| compound | space group | case | functional | remark | result |
|---|---|---|---|---|---|
| Cs3Rb2CuBiSb | R3m | - | HLE17 | - | electron band mass 0.21 m_e |
| tetragonal Hg4ZnSeTe4 | I-4, #82 | Cd-for-Hg substitution (Cd_Hg), substitution level 1/12 | HSE | - | calculated largest spacing between adjacent energy levels near the Fermi level 0.382 eV; calculated E_LUMO − E_HOMO 0.382 eV |
| 1T-niobium(IV) selenide | - | - | OFR2 | - | density of states N(E) averaged over approximately EF ± 0.4 eV 0.552 states/eV per atom |
| tetragonal BaIrPdIn2 | P4/nmm, #129 | neutral In-on-Ir antisite defect (In_Ir), supercell size: 30 atoms, reference: pure elements | HSE | doubtful: it includes the strain energy of another functional's geometry | E_f 0.0 eV |
| SrAgCrTe3 | P21/m | - | PET-OMat-S (machine-learned potential) | - | enthalpy of formation -0.6 eV per atom |
| triclinic Pd3InAs | P1, #1 | neutral In vacancy defect (Vac_In) (site 1 of 2), 30 atoms/cell | GGA-PBEsol | - | density of states N(E) averaged over approximately EF ± 0.4 eV 0.426 states/eV per atom |
| hexagonal Hf3Ir2CuAl3 | P-62m, #189 | - | HSE | doubtful | density of states N(E) averaged over approximately EF ± 0.2 eV 0.140 states/eV per atom |
| tetragonal Ag2CuSbSe4 | I-42m, #121 | (100) surface plane, film thickness 5.7 Å | BEEF-vdW | - | work function 5.1 eV |
| Ag7Cu2 | C2/m | neutral B interstitial, 36-atom cell | r²SCAN | - | greatest distance moved by any host atom 0.404 Å |
| trigonal YAgS2 | P3m1, #156 | (11-20) surface plane, film thickness 4.0 Å | HSE | - | surface energy 0.5 J/m^2 |
| Nb3SiN | Cmcm | - | r²SCAN | - | volume per atom 14 Å3/atom |
| Rb2TeBr4I2 | I4/m | Cl substituting for Br, 1 in 20 | r²SCAN+rVV10 | - | calculated largest spacing between adjacent energy levels near the Fermi level 1.853 eV; calculated E_LUMO − E_HOMO 1.853 eV |
| orthorhombic BaZn2Al5 | Immm, #71 | (100) surface plane, film thickness 10.6 Å | r²SCAN+SOC | - | surface energy 0.7 J/m^2 |
| rhombohedral Na2SrSnCl6 | R3, #146 | neutral Na vacancy defect (Vac_Na) (site 1 of 2), 30 atoms/cell | r²SCAN | - | calculated largest spacing between adjacent energy levels near the Fermi level 2.959 eV; calculated E_LUMO − E_HOMO 0.503 eV |
| tetragonal Zn2GeSiAs4 | I-4, #82 | - | WC | - | orientationally averaged effective hole mass (harmonic average) 0.093 m_e |
| hexagonal LaYPd4Al2 | P-6m2, #187 | - | r²SCAN | - | density of states N(E) averaged over approximately EF ± 0.4 eV 0.524 states/eV per atom |
| rhombohedral InNiO3 | R3c, #161 | (11-20) surface plane, film thickness 5.2 Å | HISS | - | highest spin moment of any atom 1.021 μ_B |
| tetragonal Ca2Zn4In3Ga | P-4m2, #115 | neutral Ga-on-In antisite defect (Ga_In) (5-fold site), supercell size: 30 atoms, reference: pure elements | GGA-PBEsol | - | E_f -0.3 eV |
| C15 NbCo2 | Fd-3m, #227 | - | HSE12s | - | density of states N(E) averaged over approximately EF ± 0.4 eV 0.686 states/eV per atom |
| monoclinic Bi2SbGaTe6 | Pm, #6 | 2D form, 1 monolayer | HSEsol | doubtful: this k-mesh is coarse for a metal | electron affinity χ 4.8 eV |
| monoclinic La2Zr2GeO9 | C2/m, #12 | neutral Ge-on-Zr antisite defect (Ge_Zr) (site 1 of 2), 28 atoms/cell | HSE | - | calculated largest spacing between adjacent energy levels near the Fermi level 5.071 eV; calculated E_LUMO − E_HOMO 5.071 eV |
| monoclinic CdSnO3 (cadmium metastannate) | P21/m, #11 | Bi-for-Sn substitution (Bi_Sn), substitution level 1/6 | r²SCAN | - | total spin moment ms of the cell 0.944 μ_B; highest spin moment of any atom 0.155 μ_B |
| orthorhombic W4Ge3Si5 | Amm2, #38 | - | PET-OMat-S (machine-learned potential) | - | enthalpy of formation -0.1 eV per atom |
| γ-YPS | - | B-for-Si substitution (B_Si), substitution level 1/8 | BEEF-vdW | - | total spin moment ms of the cell 0.999 μ_B; highest spin moment of any atom 0.455 μ_B |